Simulation summary

CdMnPtO₆ (space group P-31c) by r2SCAN meta-GGA => unsigned on-site spin magnetic moment (Mn, w/ SOC) 2.40 μB, unsigned on-site spin magnetic moment (Pt, w/ SOC) 0.38 μB, unsigned on-site spin magnetic moment (O, w/ SOC) 0.16 μB, net spin magnetic moment including spin–orbit interaction 1.26 μB per formula unit
Cs₂RhOCl₅ (space group Cmcm) by r2SCAN+rVV10 => shear modulus 9.2 GPa, elastic modulus (E) 23.9 GPa, Poisson's ratio 0.29, volumetric mass density 3.80 g/cm^3, bulk modulus 18.8 GPa, elastic anisotropy index Aᵁ 0.54
Ca₈Pt₂Bi (space group C2/m) by r2SCAN meta-GGA => minimum calcium–platinum bond distance d_min 2.97 Å, minimum calcium–bismuth bond distance d_min 3.33 Å
ScHf₄Ti (space group C2) by r2SCAN meta-GGA => Sc-3d N(EF) per eV per Sc atom 0.53, Hf-5d N(EF) per eV per Hf atom 0.51, Ti-3d N(EF) per eV per Ti atom 0.89
Fr₂NpCl₆ (space group Fm-3m) by HSE06 hybrid DFT => calculated energy gap 3.66 eV
Sr5Se4S (space group I4/mmm) by r2SCAN+rVV10 shifted to the HSE06 gap => n∞ 2.16, high-frequency dielectric constant 4.65, refractive index at 589 nm 2.26, long-wavelength refractive-index anisotropy 0.001, refractive-index anisotropy at 589 nm 0.001, Abbe's number 15
Ca₂LaInN (space group P4/mmm) by r2SCAN+rVV10 => average Ca Bader charge 1.33 e, average La Bader charge 1.39 e, average In Bader charge -2.09 e, average N Bader charge -1.96 e
ZnUSbO₆ (space group P-31c) by r2SCAN+U => average Zn Bader charge 1.40 e, average U Bader charge 2.96 e, average Sb Bader charge 3.08 e, average O Bader charge -1.24 e
Pt₁₂Cu₃Ga (space group P4/mmm) by r2SCAN meta-GGA => Pt-5d N(EF) per eV per Pt atom 0.81, Cu-3d N(EF) per eV per Cu atom 0.30, Ga-4s N(EF) per eV per Ga atom 0.23, Ga-4p N(EF) per eV per Ga atom 0.11
W6Ni6C (space group Fd-3m) by r2SCAN meta-GGA => imaginary dielectric function ε2 (interband only) at 0.5 eV 136, imaginary dielectric function ε2 (interband only) at 0.75 eV 94, imaginary dielectric function ε2 (interband only) at 1 eV 57, imaginary dielectric function ε2 (interband only) at 1.25 eV 48, imaginary dielectric function ε2 (interband only) at 1.5 eV 39, imaginary dielectric function ε2 (interband only) at 2 eV 29
Ni₄GeSb (space group Cmcm) by r2SCAN meta-GGA => Fermi-level density of states g(EF) in the presence of SOC 0.61 per eV per atom
CaNiBi₂ (space group P4/nmm) by r2SCAN+rVV10 => bandgap calculated with spin–orbit coupling (SOC) 0.00 eV
La₂Ni₃Rh (space group R-3m) by r2SCAN meta-GGA => second-order elastic constant C11 161 GPa, second-order elastic constant C12 105 GPa, second-order elastic constant C13 96.3 GPa, second-order elastic constant C33 155 GPa, second-order elastic constant C44 32.3 GPa, second-order elastic constant C14 7.5 GPa
C10H8CdN2O2S2 (space group P21/c) by r2SCAN+rVV10 => cell volume per atom 10.5 Å³ per atom
TaCrP (space group P4/nmm) by r2SCAN meta-GGA => average Ta Bader charge 1.17 e, average Cr Bader charge 0.55 e, average P Bader charge -1.72 e
SrNb₂V₂O₁₁ (space group Cm) by r2SCAN meta-GGA => hole effective mass along b 1.7 mₑ, m*h,a 3.1 mₑ, effective mass of holes along c* 46 mₑ
Y4P3Te (space group P63/mmc) by r2SCAN meta-GGA => resistivity × MFP, worst axis 669 ×10⁻¹⁶ Ω m²
BiMg₂IrO₈ (space group Cmmm) by r2SCAN meta-GGA => electric field gradient Vzz at Bi -56.6 ×10²¹ V/m², asymmetry parameter η of the Bi EFG tensor 0.95, magnitude of CQ(Bi) 577 MHz, highest ν_NQR(Bi) 88.8 MHz, electric field gradient Vzz at Mg 0.61 ×10²¹ V/m², asymmetry parameter η of the Mg EFG tensor 0.23
La2Ti2SiO9 (space group C2/m) by r2SCAN meta-GGA => splitting of the top two valence bands 0.00 eV
La5PtZn4 (space group P4/mmm) by r2SCAN meta-GGA => La 5d PDOS per atom integrated over occupied states 2.5, DOS-weighted average of E − EF over occupied La 5d states -1.79 eV, La 4f PDOS per atom integrated over occupied states 0.2, DOS-weighted average of E − EF over occupied La 4f states -1.31 eV, Pt 5d PDOS per atom integrated over occupied states 8.9, DOS-weighted average of E − EF over occupied Pt 5d states -3.26 eV
BaAgAu4Sn2 (space group R-3m) by r2SCAN meta-GGA => Sn 5s PDOS per atom integrated over occupied states 1.7, DOS-weighted average of E − EF over occupied Sn 5s states -7.17 eV, Sn 5p PDOS per atom integrated over occupied states 3.0, DOS-weighted average of E − EF over occupied Sn 5p states -3.26 eV
Rb₃K₃SnI₈ (space group R-3m) by r2SCAN+rVV10 => Sn 5p PDOS per atom integrated over occupied states 1.6, I 5p PDOS per atom integrated over occupied states 5.6, occupied I 5p band center relative to the valence band maximum -1.43 eV
C₂H₆O₆S₂Zn (space group Cc) by r2SCAN+rVV10 => splitting of the top two valence bands 0.00 eV
Pr₂CoPtO₆ (space group P2₁/c) by r2SCAN+U => second-order elastic constant C44 79.4 GPa, second-order elastic constant C55 55.4 GPa, second-order elastic constant C66 62.5 GPa, second-order elastic constant C15 -8.7 GPa, second-order elastic constant C25 -3.9 GPa, second-order elastic constant C35 9.6 GPa
Ba₇Ru₄O₁₅Br₂ (space group R-3m) by r2SCAN meta-GGA => Ba 5p PDOS per atom integrated over occupied states 5.9, DOS-weighted average of E − EF over occupied Ba 5p states -12.65 eV, Ru 4d PDOS per atom integrated over occupied states 5.7, DOS-weighted average of E − EF over occupied Ru 4d states -4.54 eV, O 2p PDOS per atom integrated over occupied states 5.0, DOS-weighted average of E − EF over occupied O 2p states -3.92 eV
Ba₂Ag₄SnBi₃ (space group P-4m2) by r2SCAN+rVV10 => minimum silver–bismuth bond distance d_min 2.81 Å, minimum silver–tin bond distance d_min 2.89 Å, minimum barium–bismuth bond distance d_min 3.67 Å
KAcSnSe₃ (space group P2₁/m) by r2SCAN+rVV10 => formation energy from the elements -1.48 eV/atom
UI₂F (space group R3m) by r2SCAN+rVV10 => formation energy from the elements -2.20 eV/atom
Ca₂ScOsO₆ (space group P2₁/c) by r2SCAN shifted to the HSE06 gap => n∞ 2.22, high-frequency dielectric constant 4.92, refractive index at 589 nm 2.37, long-wavelength refractive-index anisotropy 0.053, refractive-index anisotropy at 589 nm 0.110, E_onset (direct absorption, α = 1/μm) 2.71 eV
AuNb₂Te₄ (space group P3m1) by r2SCAN+rVV10 => imaginary dielectric function ε2 (interband only) at 0.5 eV 2.2, imaginary dielectric function ε2 (interband only) at 0.75 eV 1.3, imaginary dielectric function ε2 (interband only) at 1 eV 0.62, imaginary dielectric function ε2 (interband only) at 1.25 eV 7.3, imaginary dielectric function ε2 (interband only) at 1.5 eV 9.1, imaginary dielectric function ε2 (interband only) at 2 eV 14
BaPdZn (space group P2₁3) by r2SCAN meta-GGA => cell volume per atom 27.1 Å³ per atom
Ba₂LaAg₂TaO₈ (space group P4/mmm) by r2SCAN meta-GGA => average volume of silver atoms by Bader partitioning 14.3 Å^3, average volume of barium atoms by Bader partitioning 23.4 Å^3, average volume of lanthanum atoms by Bader partitioning 17.4 Å^3, average volume of tantalum atoms by Bader partitioning 9.2 Å^3, average volume of oxygen atoms by Bader partitioning 13.1 Å^3